{"compound": "monoclinic Ru2VO4F2", "space_group": "P21/c", "method": "r²SCAN+U", "density [g/cm³]": 6.04, "energy above competing phases [meV/atom]": 97}